formula; system; method; remark; C_Q(¹⁷O) [MHz]
amorphous-phase InGaZnO4; O atom (bonded to 1 In, 1 Ga and 1 Zn at 1.79 to 2.07 Å), pristine structure from quench run 1; HSE06 on r2SCAN geometries; "such values missed their lab check; a learned potential made the glass"; 5.49